Simulation summary

When orthorhombic Sr3NbN3 [No. 63] is calculated with DD-PBE0, the calculated min. direct gap is 1.789 eV.
We ran evGW0@r²SCAN on monoclinic Cu2CaSiS3Se [No. 8] and found that its calculated min. direct gap is 2.744 eV.